Computed values

At the PBEsol level, W self-diffusion along the Σ3 (111)[1-10] symmetric tilt grain boundary in bcc W (remark: the same calculation in r2SCAN missed its lab check) shows a migration barrier of the W vacancy (along [1-10]) of 0.51 eV, a migration barrier of the W vacancy (along [11-2]) of 0.51 eV, a migration barrier of the W self-interstitial (along [1-10]) of 1.67 eV and a migration barrier of the W self-interstitial (along [11-2]) of 1.67 eV.